Calculated properties

With r2SCAN molecular dynamics, we obtain for a recoiling N atom in BN (hexagonal BN structure, bonded to 3 B, 192-atom cell at 0 K, at r2SCAN+rVV10's lattice, kicked about 3° off [-1010], 3° from pointing at a bonded neighbour, on a line that passes 0.1 Å from the B atom 1.4 Å ahead) a maximum displacement of the primary knock-on atom after a recoil of 11.9 eV of 0.51 Å, a maximum displacement of the primary knock-on atom after a recoil of 17.2 eV of 0.59 Å, a maximum displacement of the primary knock-on atom after a recoil of 20.6 eV of 0.62 Å, a maximum displacement of the primary knock-on atom after a recoil of 24.8 eV of 0.66 Å, a maximum displacement of the primary knock-on atom after a recoil of 29.7 eV of 0.70 Å and a maximum displacement of the primary knock-on atom after a recoil of 35.7 eV of 0.81 Å.
Calculations on a recoiling Se atom in WSe2 (2H polytype, bonded to 3 W, 150-atom cell at 0 K, at r2SCAN+rVV10's lattice, kicked along [-0.11 -0.89 1 -0.55], 104° from pointing at a bonded neighbour, on a line that passes 1.2 Å from the Se atom 4.9 Å ahead) with r2SCAN molecular dynamics (remark: may be off, as a trajectory didn't conserve energy well) yield a maximum displacement of the primary knock-on atom after a recoil of 11.9 eV of 6.25 Å.
With r2SCAN molecular dynamics, we obtain for a recoiling N atom in hexagonal GaN (space group P6_3mc) (wurtzite structure, bonded to 4 Ga, 192-atom cell at 0 K, kicked about 3° off the line of one of its bonds, towards that neighbour, 3° from pointing at a bonded neighbour, 71° from the c axis, on a line that passes 0.1 Å from the Ga atom 1.9 Å ahead) a maximum displacement of the primary knock-on atom after a recoil of 11.9 eV of 1.60 Å, a maximum displacement of the primary knock-on atom after a recoil of 14.3 eV of 1.73 Å, a maximum displacement of the primary knock-on atom after a recoil of 17.2 eV of 1.89 Å, a maximum displacement of the primary knock-on atom after a recoil of 20.6 eV of 2.07 Å, a maximum displacement of the primary knock-on atom after a recoil of 24.8 eV of 2.34 Å and a maximum displacement of the primary knock-on atom after a recoil of 27.1 eV of 2.55 Å.
Calculations on a recoiling Si atom in SiO2 (α-quartz structure, bonded to 4 O, 180-atom cell at 0 K, kicked about 3° off [11-20], 56° from pointing at a bonded neighbour, on a line that passes 0.3 Å from the Si atom 4.9 Å ahead) with r2SCAN molecular dynamics yield a maximum displacement of the primary knock-on atom after a recoil of 11.9 eV of 1.56 Å, a maximum displacement of the primary knock-on atom after a recoil of 14.3 eV of 1.86 Å, a maximum displacement of the primary knock-on atom after a recoil of 17.2 eV of 2.03 Å, a maximum displacement of the primary knock-on atom after a recoil of 20.6 eV of 2.31 Å, a maximum displacement of the primary knock-on atom after a recoil of 24.8 eV of 2.72 Å and a maximum displacement of the primary knock-on atom after a recoil of 29.7 eV of 3.29 Å.
With r2SCAN molecular dynamics, we obtain for a recoiling O atom in Si2N2O (sinoite structure, axes c < b < a, bonded to 2 Si, 200-atom cell at 0 K, kicked about 3° off the line of one of its bonds, towards that neighbour, 3° from pointing at a bonded neighbour, 84° from the c axis, on a line that passes 0.1 Å from the Si atom 1.6 Å ahead) (remark: the pseudopotentials are a few % off in the closest collision) a maximum displacement of the primary knock-on atom after a recoil of 46.9 eV of 3.11 Å and a maximum displacement of the primary knock-on atom after a recoil of 51.4 eV of 4.30 Å.